{"compound": "Ge6SiC5", "space_group": "Cm", "system": "at 8 GPa", "method": "DFT (r2SCAN)", "D(E) averaged from about 0.4 eV below to about 0.4 eV above E_F [states/eV per atom]": 0.167}
{"compound": "ordered Sn0.5Si1.5GeC", "space_group": "P3m1", "system": "ε_biax = +1% in the (0001) plane", "method": "DFT-LDA", "D(E) averaged from about 0.4 eV below to about 0.4 eV above E_F [states/eV per atom]": 0.123, "energy difference ΔE with respect to the unstrained lattice [meV per atom]": 2.349, "⟨σ_∥⟩ (tension positive) [GPa]": 2.387}
{"compound": "ordered ReS0.75SeTe0.25", "space_group": "Pm", "method": "rev-vdW-DF2", "D(E) averaged from about 0.4 eV below to about 0.4 eV above E_F [states/eV per atom]": 0.314}
{"compound": "ordered Sn1.5Ge0.5C", "space_group": "P3m1", "method": "DFT-LDA", "D(E) averaged from about 0.4 eV below to about 0.4 eV above E_F [states/eV per atom]": 0.201}
{"compound": "NiIrCo", "space_group": "P3m1", "system": "shear strain of +3% between the [0001] and [11-20] directions", "method": "DFT (PBEsol)", "remark": "doubtful", "D(E) averaged from about 0.4 eV below to about 0.4 eV above E_F [states/eV per atom]": 1.407, "max. atomic spin moment m_s [Bohr magnetons]": 1.606, "energy difference ΔE with respect to the unstrained lattice [meV per atom]": 4.089, "shear component of the stress tensor [GPa]": 3.638}
{"compound": "ordered Ta0.25Nb0.75O2", "space_group": "Cmmm", "method": "DFT (PBE)", "D(E) averaged from about 0.4 eV below to about 0.4 eV above E_F [states/eV per atom]": 0.472}
{"compound": "Na2Pd3Ni3Ge4", "space_group": "P6/mmm", "system": "[0001] axis strained uniaxially by -1%", "method": "DFT (PBE)", "D(E) averaged from about 0.4 eV below to about 0.4 eV above E_F [states/eV per atom]": 0.373, "energy difference ΔE with respect to the unstrained lattice [meV per atom]": 0.708, "uniaxial normal stress (compression negative) [GPa]": -1.179}
{"compound": "ordered SnMoSe3.5Te0.5", "space_group": "Pm", "method": "PBE+D3(BJ)", "D(E) averaged from about 0.4 eV below to about 0.4 eV above E_F [states/eV per atom]": 0.255}